Relaxed structures from a DFT study of Mo on In's site next to Si on In's site in In2O3 (Ia-3)

They can include metastable forms, forms that only their symmetry keeps from distorting, and reference structures, such as a clean host or a free molecule. Many lattices were held, and may come from another functional. Learned potentials proposed many of the starting structures, and made any amorphous part.

A supercell with the defect (30 In, 1 Mo, 48 O and 1 Si atoms, charge +2, net moment 2 μB), relaxed in r2SCAN:
80
Lattice="0 10.157 0 0 0 -10.157 -10.157 0 0" pbc="T T T"
In -5.04 0.007 -10.143
In -2.508 2.294 -10.147
In -0.088 5.027 -10.131
In -5.118 5.095 -10.145
In -2.554 7.287 -10.144
In -7.633 7.937 -10.142
O -6.476 1.332 -9.171
O -3.707 3.76 -9.16
O -8.775 6.37 -9.222
O -1.402 8.857 -9.239
O -0.945 1.434 -8.874
O -9.19 3.611 -8.884
O -6.05 8.731 -8.855
O -3.701 0.999 -8.751
O -6.464 4.091 -8.764
O -4.123 6.518 -8.824
O -1.36 6.068 -8.684
O -8.817 9.178 -8.715
In -5.088 2.546 -7.953
In -0.007 7.619 -7.958
In -7.958 5.083 -7.635
In -2.9 5.083 -7.603
In -2.195 10.148 -7.638
In -7.276 10.152 -7.612
In -0.002 2.537 -7.272
In -5.083 7.616 -7.284
O -6.417 6.041 -6.512
O -3.738 9.183 -6.519
O -8.82 0.971 -6.425
O -6.053 1.415 -6.397
O -4.113 3.645 -6.406
O -1.341 4.102 -6.434
O -9.175 6.523 -6.393
O -0.965 8.733 -6.396
O -1.421 1.337 -6.051
O -8.74 3.74 -6.053
O -3.652 6.417 -6.039
O -6.52 8.812 -6.047
In -0.018 0.01 -5.054
In -7.609 2.205 -5.077
In -2.556 2.861 -5.081
In -10.144 5.08 -5.069
In -5.067 5.08 -5.086
In -7.604 7.282 -5.071
In -2.539 7.943 -5.082
In -5.082 10.135 -5.093
O -3.699 1.336 -4.116
O -6.473 3.709 -4.113
O -1.41 6.373 -4.081
O -8.66 8.961 -3.985
O -3.684 4.098 -3.654
O -6.059 6.48 -3.749
O -4.097 8.737 -3.748
O -6.506 0.929 -3.596
O -0.851 3.454 -3.593
O -8.821 6.06 -3.617
O -1.323 9.193 -3.614
O -9.228 1.505 -3.527
In -5.063 2.548 -2.87
In -0.005 7.616 -2.839
In -2.855 0.04 -2.571
In -7.307 5.023 -2.575
Si -10.144 2.512 -2.505
In -2.216 5.093 -2.494
Mo -7.899 10.135 -2.485
In -5.075 7.602 -2.226
O -0.969 1.395 -1.688
O -9.094 3.581 -1.714
O -6.443 9.196 -1.507
O -3.991 1.445 -1.352
O -6.147 3.639 -1.356
O -3.779 6.076 -1.419
O -9.149 8.775 -1.373
O -0.953 6.527 -1.307
O -8.418 1.04 -0.972
O -6.569 6.394 -1.008
O -3.635 8.86 -0.999
O -1.576 3.894 -0.896
In -10.106 0.04 -0.017
In -7.644 2.803 -0.03

A supercell with the defect (30 In, 1 Mo, 48 O and 1 Si atoms, charge +2, net moment 2 μB), relaxed in HSE06:
80
Lattice="0 10.157 0 0 0 -10.157 -10.157 0 0" pbc="T T T"
In -5.04 0.006 -10.145
In -2.509 2.296 -10.146
In -0.102 5.034 -10.11
In -5.12 5.097 -10.144
In -2.555 7.292 -10.143
In -7.635 7.937 -10.147
O -6.469 1.335 -9.172
O -3.716 3.758 -9.153
O -8.783 6.376 -9.216
O -1.395 8.858 -9.238
O -0.945 1.432 -8.874
O -9.187 3.614 -8.883
O -6.055 8.734 -8.857
O -3.699 1.001 -8.759
O -6.467 4.088 -8.773
O -4.121 6.518 -8.823
O -1.366 6.079 -8.672
O -8.812 9.176 -8.718
In -5.089 2.546 -7.957
In -0.005 7.624 -7.954
In -7.956 5.083 -7.638
In -2.902 5.083 -7.601
In -2.196 10.149 -7.642
In -7.275 10.152 -7.615
In 0 2.538 -7.27
In -5.084 7.616 -7.288
O -6.417 6.044 -6.512
O -3.736 9.179 -6.521
O -8.817 0.975 -6.419
O -6.057 1.409 -6.403
O -4.109 3.646 -6.409
O -1.341 4.097 -6.426
O -9.167 6.522 -6.394
O -0.969 8.739 -6.398
O -1.417 1.339 -6.056
O -8.741 3.738 -6.056
O -6.518 8.809 -6.054
O -3.654 6.42 -6.044
In -0.02 0.009 -5.052
In -7.605 2.204 -5.078
In -2.556 2.859 -5.081
In -10.139 5.082 -5.069
In -5.063 5.079 -5.09
In -7.6 7.279 -5.072
In -2.538 7.941 -5.084
In -5.083 10.134 -5.098
O -3.707 1.338 -4.117
O -6.465 3.706 -4.114
O -1.403 6.373 -4.074
O -8.666 8.958 -3.983
O -4.097 8.737 -3.753
O -3.677 4.094 -3.657
O -6.059 6.473 -3.75
O -6.511 0.931 -3.598
O -0.848 3.453 -3.582
O -8.815 6.061 -3.616
O -1.329 9.191 -3.614
O -9.228 1.5 -3.527
In -5.062 2.548 -2.872
In -0.006 7.614 -2.835
In -2.87 0.033 -2.58
In -7.298 5.026 -2.582
Si -10.138 2.507 -2.501
In -2.215 5.09 -2.484
Mo -7.902 10.134 -2.487
In -5.077 7.601 -2.227
O -0.966 1.399 -1.682
O -9.093 3.572 -1.709
O -6.447 9.185 -1.517
O -3.985 1.441 -1.358
O -6.148 3.645 -1.363
O -3.78 6.083 -1.414
O -9.148 8.779 -1.376
O -0.959 6.527 -1.304
O -8.416 1.035 -0.974
O -6.572 6.394 -1.009
O -3.641 8.86 -1.003
O -1.585 3.908 -0.872
In -10.098 0.043 -0.015
In -7.645 2.8 -0.038

A supercell with the defect (30 In, 1 Mo, 48 O and 1 Si atoms, charge +2, net moment 2 μB), relaxed in PBEsol:
80
Lattice="0 10.157 0 0 0 -10.157 -10.157 0 0" pbc="T T T"
In -0.047 5.013 -10.15
In -5.042 0.004 -10.137
In -5.104 5.101 -10.146
In -2.56 7.274 -10.144
In -7.641 7.936 -10.142
O -6.489 1.332 -9.179
O -3.639 3.767 -9.215
O -8.769 6.376 -9.217
O -1.425 8.832 -9.222
O -0.941 1.426 -8.871
O -9.171 3.608 -8.88
O -6.068 8.743 -8.862
O -3.704 1.003 -8.752
O -6.426 4.094 -8.752
O -4.118 6.514 -8.823
O -1.342 6.033 -8.724
O -8.832 9.2 -8.743
In -5.071 2.539 -7.959
In -0.013 7.62 -7.952
In -7.301 0.007 -7.604
In -7.949 5.091 -7.635
In -2.885 5.083 -7.611
In -2.195 10.149 -7.628
In -0.007 2.543 -7.271
In -5.086 7.62 -7.293
O -6.413 6.053 -6.515
O -3.746 9.181 -6.525
O -8.842 0.973 -6.386
O -6.08 1.426 -6.387
O -4.107 3.65 -6.433
O -1.338 4.105 -6.441
O -9.165 6.54 -6.394
O -0.951 8.759 -6.382
O -1.443 1.348 -6.053
O -8.743 3.759 -6.063
O -3.648 6.418 -6.053
O -6.535 8.821 -6.051
In -7.652 2.232 -5.058
In -2.565 2.867 -5.093
In -10.143 5.094 -5.08
In -5.067 5.077 -5.105
In -7.59 7.279 -5.072
In -2.536 7.947 -5.097
In -5.087 10.141 -5.112
In -0.053 0.072 -4.993
O -3.732 1.342 -4.109
O -6.464 3.699 -4.102
O -1.405 6.388 -4.088
O -8.581 9.038 -3.899
O -6.058 6.463 -3.753
O -4.105 8.743 -3.758
O -3.685 4.101 -3.673
O -6.591 0.92 -3.578
O -0.859 3.485 -3.63
O -8.82 6.1 -3.615
O -1.318 9.176 -3.607
O -9.286 1.541 -3.438
In -5.045 2.576 -2.859
In -0.024 7.605 -2.821
In -2.872 0.024 -2.569
In -7.309 5.027 -2.572
Mo -7.908 0.024 -2.482
In -2.206 5.091 -2.53
Si -0.117 2.616 -2.371
In -5.068 7.584 -2.24
O -9.02 3.594 -1.669
O -0.995 1.283 -1.644
O -6.498 9.211 -1.56
O -4.01 1.433 -1.35
O -3.75 6.048 -1.422
O -9.169 8.789 -1.38
O -6.121 3.658 -1.348
O -0.963 6.473 -1.306
O -1.337 3.683 -1.123
O -8.338 1.008 -1.018
O -6.545 6.418 -1.014
O -3.673 8.835 -1.005
In -0.005 0.007 -0.029
In -2.492 2.263 -0.009
In -7.608 2.842 -0.011

A supercell with the defect (30 In, 1 Mo, 48 O and 1 Si atoms, charge +2, net moment 2 μB), relaxed in RPBE:
80
Lattice="0 10.157 0 0 0 -10.157 -10.157 0 0" pbc="T T T"
In -5.038 0.002 -10.136
In -5.11 5.1 -10.144
In -2.56 7.27 -10.143
In -7.642 7.936 -10.139
O -6.497 1.326 -9.179
O -3.629 3.776 -9.221
O -8.76 6.366 -9.227
O -1.435 8.839 -9.231
O -0.933 1.437 -8.881
O -9.179 3.595 -8.885
O -6.063 8.732 -8.866
O -4.125 6.525 -8.827
O -3.707 1.002 -8.738
O -6.424 4.097 -8.736
O -1.335 6.025 -8.717
O -8.841 9.206 -8.735
In -5.073 2.538 -7.956
In -0.015 7.619 -7.957
In -7.302 0.009 -7.603
In -7.953 5.093 -7.632
In -2.888 5.085 -7.61
In -2.189 10.15 -7.627
In -0.008 2.542 -7.27
In -5.088 7.622 -7.289
O -1.335 4.109 -6.454
O -6.413 6.052 -6.522
O -3.749 9.188 -6.536
O -8.847 0.969 -6.399
O -6.077 1.441 -6.375
O -4.113 3.643 -6.426
O -9.173 6.553 -6.387
O -0.941 8.749 -6.376
O -8.734 3.765 -6.058
O -1.451 1.342 -6.048
O -3.642 6.414 -6.046
O -6.544 8.83 -6.045
In -7.659 2.231 -5.051
In -2.565 2.871 -5.091
In -10.146 5.094 -5.08
In -5.074 5.078 -5.101
In -7.597 7.284 -5.067
In -2.537 7.95 -5.096
In -5.083 10.145 -5.109
In -0.047 0.069 -4.992
O -3.714 1.339 -4.108
O -6.479 3.706 -4.102
O -1.42 6.383 -4.094
O -8.564 9.036 -3.914
O -6.061 6.473 -3.752
O -4.104 8.738 -3.758
O -3.694 4.106 -3.662
O -6.567 0.921 -3.568
O -0.858 3.475 -3.644
O -8.831 6.092 -3.602
O -1.308 9.178 -3.595
O -9.278 1.554 -3.453
In -5.049 2.572 -2.859
In -0.024 7.603 -2.824
In -2.857 0.032 -2.559
In -7.321 5.02 -2.562
Mo -7.896 0.022 -2.48
In -2.208 5.091 -2.53
Si -0.116 2.614 -2.386
In -5.064 7.583 -2.239
O -0.99 1.277 -1.673
O -9.025 3.598 -1.688
O -6.48 9.211 -1.562
O -3.758 6.039 -1.429
O -9.169 8.775 -1.376
O -4.015 1.444 -1.341
O -6.118 3.643 -1.338
O -0.958 6.481 -1.3
O -1.341 3.676 -1.13
O -8.333 1.008 -1.013
O -6.561 6.409 -1.01
O -3.653 8.84 -1.002
In -0.008 0.009 -0.039
In -2.493 2.266 -0.006
In -7.613 2.84 -0.005
In -0.043 5.006 -0.003
